Formula & Method & E_bind (molecular adsorption) [eV] & H-transfer barrier [eV] & E_b (dissociated molecule) [eV] & Dissociation exothermicity [eV] \\
\hline
AsH3/Si(100) (Ge–Ge dimer site, strain ε = −2%) & CCSD(T) embedded in MP2 & 0.643 & 0.578 & 2.35 & 1.70 \\